Zr2Zn3Al (space group Pmm2) | r2SCAN+rVV10 | formation enthalpy: -0.43 eV per atom
AgCd2GaO4 (space group I-42m) | HSE | calculated E_g^dir: 1.26 eV
Sc2HfS4 (space group Cmmm) | r²SCAN | B_0: 79 GPa
CaNdMnTiO6 (space group Pc) | r2SCAN+U (remark: without LO-TO splitting) | highest phonon wavenumber at q = 0 (without LO–TO splitting): 740 cm⁻¹